formula, symmetry, case, theory, remark, result
zinc-blende CuO, -, -1.2% uniaxial strain along [110], PBEsol, -, DOS near E_F (about ±0.2 eV) 1.162 states/eV per atom; average band velocity magnitude at E_F 2.832 10⁵ m/s; total energy per atom referenced to zero strain 0.235 meV atom⁻¹; uniaxial tensile stress (negative in compression) -0.593 GPa
ScIr2In, Fm-3m, -, r2SCAN+rVV10, -, DOS near E_F (about ±0.2 eV) 0.170 states/eV per atom; average band velocity magnitude at E_F 4.463 10⁵ m/s
B20 PtAl, P213, +0.75% shear strain between [110] and [001], LDA (VWN), -, DOS near E_F (about ±0.2 eV) 0.209 states/eV per atom
Li-Ga compound Li₃Ga, Fm3̄m, -, WC, -, DOS near E_F (about ±0.2 eV) 0.396 states/eV per atom; average band velocity magnitude at E_F 8.147 10⁵ m/s
Sc4PdNi2Cu, R-3m, -, HSE06, -, DOS near E_F (about ±0.2 eV) 0.474 states/eV per atom
Sr2Fe2OS2Cl2, I4/mmm, -2% uniaxial strain along [001], optB86b-vdW, -, DOS near E_F (about ±0.2 eV) 0.458 states/eV per atom; DOS spin polarization near E_F -61.22 %; maximum site-projected spin moment 3.457 μB
PtNiSi₂ (platinum nickel silicide), Pmn2₁, -, r2SCAN, -, DOS near E_F (about ±0.2 eV) 0.270 states/eV per atom
Ag-Ni-Sn compound AgNiSn, P4₂/mmc, -, r2SCAN, -, DOS near E_F (about ±0.2 eV) 0.430 states/eV per atom
Pt₅AlGe (platinum aluminum germanide), P4/mmm, -, PBEsol, -, DOS near E_F (about ±0.2 eV) 0.460 states/eV per atom; isotropic shear modulus μ (Hill approximation) 88.75 GPa; modulus of elasticity (Hill average) 235.6 GPa; C11 319.2 GPa; C12 199.4 GPa; C13 175.8 GPa
Zr-Ni-Cu-Zn compound ZrNiCuZn, F4̄3m, on the lattice of TiNiCuZn, PBEsol, -, "DOS near E_F (about ±0.2 eV) 0.747 states/eV per atom; average band velocity magnitude at E_F 3.396 10⁵ m/s; maximum site-projected spin moment 0.000 μB; Drude plasma energy ħω_p averaged over directions 4.399 eV; bulk resistivity × MFP, directional mean 9.674 10⁻¹⁶ Ω m²"
GaP, P-6m2, -, LDA, -, DOS near E_F (about ±0.2 eV) 0.399 states/eV per atom; average band velocity magnitude at E_F 10.71 10⁵ m/s; energy relative to zinc blende 453.0 meV atom⁻¹
YFe₂Ga₂C (yttrium iron gallium carbide), P4/mmm, -3% biaxial strain in the (001) plane, WC, -, DOS near E_F (about ±0.2 eV) 0.561 states/eV per atom
Ti-Mn-Co-Sn compound TiMnCoSn, F4̄3m, "+3% biaxial strain in the (001) plane, other dimensions held", r2SCAN-L, -, DOS near E_F (about ±0.2 eV) 0.196 states/eV per atom; average band velocity magnitude at E_F 1.389 10⁵ m/s; total energy per atom referenced to zero strain 30.72 meV atom⁻¹; mean in-plane stress (negative in compression) 11.18 GPa
Na2HgTe2, P21/m, -, PBEsol, -, DOS near E_F (about ±0.2 eV) 0.283 states/eV per atom
Y-Pt-Ni-Ga compound Y₃Pt₂NiGa₃, P6̄2m, -, r2SCAN-L, doubtful, DOS near E_F (about ±0.2 eV) 0.720 states/eV per atom
TaS₂F, Imma, -, PBEsol, -, DOS near E_F (about ±0.2 eV) 0.177 states/eV per atom; isotropic shear modulus μ (Hill approximation) 45.72 GPa; modulus of elasticity (Hill average) 118.3 GPa; isotropic Poisson ratio (VRH) 0.294; longitudinal sound speed in the polycrystalline material 5.712 km s⁻¹; isotropic aggregate V_S 3.087 km s⁻¹
Nb₂AlSb₃ (niobium aluminum antimonide), P4̄m2, -, HSE06, -, DOS near E_F (about ±0.2 eV) 0.186 states/eV per atom
Sc₄Ga₂N (scandium gallium nitride), I4/mmm, on the lattice of Y4Ga2N, rVV10, -, DOS near E_F (about ±0.2 eV) 0.678 states/eV per atom
Ba₂AuSb (barium gold antimonide), P4/mmm, -, r2SCAN, -, "DOS near E_F (about ±0.2 eV) 0.304 states/eV per atom; average band velocity magnitude at E_F 5.214 10⁵ m/s; Drude plasma energy ħω_p averaged over directions 2.647 eV; intraband plasma energy for polarisation parallel to the basal plane 1.629 eV; ħω_p,c 3.964 eV; bulk resistivity × MFP, directional mean 41.94 10⁻¹⁶ Ω m²"
ZrHfS₃Te, P3m1, -1% biaxial strain in the (0001) plane, OFR2, -, DOS near E_F (about ±0.2 eV) 0.248 states/eV per atom
B1 ScSe, -, -, HSE12s, -, DOS near E_F (about ±0.2 eV) 0.484 states/eV per atom; average band velocity magnitude at E_F 8.348 10⁵ m/s
Ti-Sn compound Ti₂Sn, P6₃/mmc, +1.5% biaxial strain in the (0001) plane, PBEsol, -, DOS near E_F (about ±0.2 eV) 0.636 states/eV per atom; total energy per atom referenced to zero strain 7.724 meV atom⁻¹; mean in-plane stress (negative in compression) 4.427 GPa
Ca-Li-Lu-In compound CaLiLuIn, F4̄3m, -, MS2, -, DOS near E_F (about ±0.2 eV) 0.604 states/eV per atom; average band velocity magnitude at E_F 4.078 10⁵ m/s
Mn₂RhB₂ (manganese rhodium boride), Cmmm, -, HSE12s, -, DOS near E_F (about ±0.2 eV) 0.222 states/eV per atom; DOS spin polarization near E_F 9.25 %; maximum site-projected spin moment 4.149 μB
Sc-Ti-Pt compound Sc₂TiPt₃, Immm, -, PBEsol, -, DOS near E_F (about ±0.2 eV) 0.540 states/eV per atom; isotropic shear modulus μ (Hill approximation) 55.31 GPa; modulus of elasticity (Hill average) 148.6 GPa; isotropic Poisson ratio (VRH) 0.343; longitudinal sound speed in the polycrystalline material 4.467 km s⁻¹; isotropic aggregate V_S 2.182 km s⁻¹
Mg-Ti-Ag compound Mg₃TiAg₄, P4/mmm, -, HSE06, -, DOS near E_F (about ±0.2 eV) 0.458 states/eV per atom; isotropic shear modulus μ (Hill approximation) 33.57 GPa; modulus of elasticity (Hill average) 87.65 GPa; C11 139.6 GPa; C12 24.62 GPa; C13 63.21 GPa
Mg3Ti4Al, P4/mmm, -, r2SCAN, -, DOS near E_F (about ±0.2 eV) 0.718 states/eV per atom
Ta₂NbC₃ (tantalum niobium carbide), Immm, -, rSCAN, -, DOS near E_F (about ±0.2 eV) 0.301 states/eV per atom
Nb-Ru-Mo compound NbRuMo₄, Cmmm, -, HSE06, -, DOS near E_F (about ±0.2 eV) 0.625 states/eV per atom
BaPdPO₆, P312, -, r2SCAN, -, DOS near E_F (about ±0.2 eV) 0.548 states/eV per atom
NbSiSb, P4/nmm, -, SCAN, -, DOS near E_F (about ±0.2 eV) 0.162 states/eV per atom
Mg-Ag-Al compound Mg₂AgAl, P6₃/mmc, on the lattice of Mg2PdAl, MS-PBEl, -, DOS near E_F (about ±0.2 eV) 0.272 states/eV per atom